## MoWS2Se2 (space group Pmc21), nanosheet, 2 layers
PET-OMat-S+D3(BJ) (machine-learned potential) results
cleavage energy: 0.53 J/m2

## Ti2SiAsTe2 (space group P-4m2), nanosheet, 2 layers
DFT-LDA results
vacuum work function: 4.87 eV

## Zn2CdRb2O4 (110) (space group C2/m), 6.5 Å film
GAM results
remark: doubtful: the cells may differ in a second way, such as a distortion that only some of them made, so their differences needn't come from the stated change
computed minimum direct band gap: 1.730 eV

## Pd2Pt4Nb, (110) slab, about 11 Å thick (on the ordered crystal's own axes), with Ni for the outermost Pd
hybrid DFT (HSE06) results
computed energy gap: 0.00 eV